- 4Hb-TaSe2 (P63/mmc, #194), Sb incorporated on the Se sublattice (site 2 of 2), 1 of 32 replaced: rev-vdW-DF2 (remark: doubtful: the cells may differ in a second way, such as a distortion that only some of them made, so their differences needn't come from the stated change) substitution energy 2.13 eV
- Ta2W3 intermetallic (P4/mmm, #123), (001)-oriented surface, t_film = 8.0 Å: r²SCAN mean distance to the nearest neighbour 2.695 Å, distance between the film's outermost nuclei 6.063 Å, shortest distance between two atoms 2.669 Å
- Fe7Rh intermetallic (R-3m, #166), neutral missing Fe atom (next to 11 Fe and 3 Rh), 32-atom supercell: r²SCAN mean outward shift of the defect site's first shell of neighbours -0.036 Å, largest shift of a host atom 0.115 Å
- Pt4Pd7Ni intermetallic (P-3m1, #164): PBEsol+DMFT largest lasting moment of a d shell in the paramagnet 0.666 μB, largest instantaneous moment of a d shell 1.072 μB
- manganese zirconium sulfide MnZrS3 (P21/m, #11), (100)-oriented surface, t_film = 13.9 Å: PBEsol work function 5.04 eV
- La4YAu5 (P4/mmm), (101) surface, 14.4 Å film: r2SCAN+SOC work function 3.29 eV
- Ca2Au3Zn6 intermetallic (P-62m, #189), (10-10)-oriented surface, t_film = 6.6 Å: PBEsol (remark: doubtful) density of states within about 0.2 eV of the Fermi level 0.414 states/eV per atom
- hafnium gallium phosphide Hf6GaP2 (P-62m, #189), (10-10)-oriented surface, t_film = 6.2 Å: PBEsol surface energy 2.06 J/m²
- GaAlS3 (Cmc21): r²SCAN (remark: doubtful: it includes the strain energy of another functional's geometry) energy of formation -1.04 eV per atom
- Ca3SiO (Imma, #74), S incorporated on the Si sublattice, 1 of 6 replaced: PBEsol substitution energy -0.61 eV
- YNiAu intermetallic (P21/c, #14): r²SCAN density of states within about 0.4 eV of the Fermi level 0.633 states/eV per atom
- CoPt3Cu3 intermetallic (R3m, #160): EAM (force field) shear modulus (Hill average) 49.24 GPa, Young's modulus (Hill average) 135.0 GPa, elastic constant C11 254.0 GPa, elastic constant C12 140.2 GPa, elastic constant C13 127.2 GPa, elastic constant C33 267.6 GPa